Q: What does PET-MAD-S 1.6 (machine-learned potential) give for the (001) surface of V6W5Mo [Immm] (12.9 Å film)?
A: The surface energy is 3.34 J m-2.

Q: What does r²SCAN give for the (1 0 0) surface of InAu2Lu2 [P4/mbm] (7.7-Å-thick slab)?
A: The surface energy is 1.39 J m-2.

Task: estimate the PET-OMAD-S (machine-learned potential) result for the (0 1 0) surface of W2GeSi3 [P2_1/m] (9.1-Å-thick slab).
Answer: surface energy 2.07 J m-2

Task: estimate the vdW-DF3-opt1 result for the (0 0 1) surface of AuCs3Ge4 [Pmmn] (12.2-Å-thick slab) (remark: doubtful: it includes the strain energy of another functional's geometry).
Answer: surface energy 0.47 J m-2

Task: estimate the GGA-PBEsol result for the (010) surface of Cd4HgS4Se [Cm] (4.2 Å film).
Answer: surface energy 0.31 J m-2

Q: What does r²SCAN give for the (110) surface of MoMn2Ga [P4/mmm] (4.2 Å film) (remark: doubtful)?
A: The surface energy is 1.61 J m-2.

Task: estimate the HSEsol result for the (10-10) surface of Sc2MgB6 [P6/mmm] (9.3-Å-thick slab) (remark: doubtful: it includes the strain energy of another functional's geometry).
Answer: surface energy 3.31 J m-2

Q: What does GGA-PBEsol give for the (11-20) surface of HfSc3C2S2 [P3m1] (6.8-Å-thick slab)?
A: The surface energy is 2.04 J m-2.

Task: estimate the HSE result for the (1 0 0) surface of Ga2PtHf2 [C2/m] (9.0-Å-thick slab) (remark: doubtful: it includes the strain energy of another functional's geometry).
Answer: surface energy 1.99 J m-2

Q: What does HSE give for the (100) surface of Ti2MoAl3 [Cmmm] (8.1 Å film) (remark: doubtful: it includes the strain energy of another functional's geometry)?
A: The surface energy is 1.77 J m-2.

Q: What does GGA-PBEsol give for the (1 0 0) surface of Pd3W [I4/mmm] (7.7-Å-thick slab)?
A: The surface energy is 2.43 J m-2.

Task: estimate the r²SCAN result for the (11-20) surface of Hf2MgC [R-3m] (8.1-Å-thick slab).
Answer: surface energy 2.19 J m-2

Q: What does HSE give for the (1 0 1) surface of Ni2Ba3O6 [I4/mmm] (11.4-Å-thick slab) (remark: doubtful: it includes the strain energy of another functional's geometry)?
A: The surface energy is 0.43 J m-2.

Task: estimate the r²SCAN result for the (1 1 0) surface of RuZr3O [Cmcm] (9.4-Å-thick slab).
Answer: surface energy 1.96 J m-2

Q: What does optB86b-vdW give for the (010) surface of CuNiSbS3 [P212121] (11.1 Å film) (remark: doubtful: it includes the strain energy of another functional's geometry)?
A: The surface energy is 0.79 J m-2.

Task: estimate the MACE-MPA-0 (machine-learned potential) result for the (0 1 0) surface of NiTiHfSi3 [Amm2] (3.7-Å-thick slab).
Answer: surface energy 1.68 J m-2

Q: What does DFT-LDA give for the (1 1 0) surface of ZnHgSe2 [I-42d] (4.2-Å-thick slab) (remark: doubtful: it includes the strain energy of another functional's geometry)?
A: The surface energy is 0.33 J m-2.

Q: What does PET-OMat-S (machine-learned potential) give for the (010) surface of Mn2TiS4 [C2/m] (8.2 Å film)?
A: The surface energy is 0.54 J m-2.

Task: estimate the GGA-PBEsol result for the (1 0 0) surface of alpha-uranium disilicide (5.8-Å-thick slab).
Answer: surface energy 1.97 J m-2

Q: What does HSE give for the (101) surface of Ni8Sb [I4/mmm] (12.9 Å film) (remark: doubtful: it includes the strain energy of another functional's geometry)?
A: The surface energy is 1.24 J m-2.

Task: estimate the r²SCAN result for the (110) surface of PtAg [P4/nmm] (7.9 Å film).
Answer: surface energy 1.49 J m-2

Q: What does r²SCAN give for the (010) surface of InGaNAs [Cm] (9.2 Å film)?
A: The surface energy is 0.26 J m-2.

Q: What does HSE give for the (1 0 0) surface of GaRh2CaSi [P4/nmm] (4.1-Å-thick slab) (remark: doubtful: it includes the strain energy of another functional's geometry)?
A: The surface energy is 1.38 J m-2.

Task: estimate the r2SCAN+SOC result for the (0001) surface of PdPt3 [P6_3/mmc] (7.0-Å-thick slab).
Answer: surface energy 1.48 J m-2

Q: What does r2SCAN+SOC give for the (1 1 0) surface of AuPdCa2 [Fm-3m] (7.5-Å-thick slab)?
A: The surface energy is 0.76 J m-2.

Task: estimate the AM05 result for the (1 1 0) surface of barium chromate(VI) (BaCrO4) [I4_1/amd] (5.6-Å-thick slab).
Answer: surface energy 0.35 J m-2

Task: estimate the SevenNet-l3i5 (machine-learned potential) result for the (010) surface of MgHg4Te5 [R3m] (4.6 Å film).
Answer: surface energy 0.09 J m-2

Task: estimate the GGA-PBEsol result for the (1 0 0) surface of Al5Ni2Zr [I4/mmm] (4.0-Å-thick slab).
Answer: surface energy 1.97 J m-2

Task: estimate the r²SCAN result for the (11-20) surface of AgPd2La3 [R-3c] (11.5-Å-thick slab).
Answer: surface energy 0.87 J m-2

Q: What does GGA-PBEsol give for the (110) surface of YSc2CuAl3Ge2 [Amm2] (7.6 Å film)?
A: The surface energy is 1.74 J m-2.

Task: estimate the GGA-PBEsol result for the (11-20) surface of Nb2ZrBaO8 [P-3m1] (8.8-Å-thick slab).
Answer: surface energy 2.09 J m-2

Q: What does HSE give for the (110) surface of IrCo2Ga [F-43m] (6.2 Å film) (remark: doubtful: it includes the strain energy of another functional's geometry)?
A: The surface energy is 1.50 J m-2.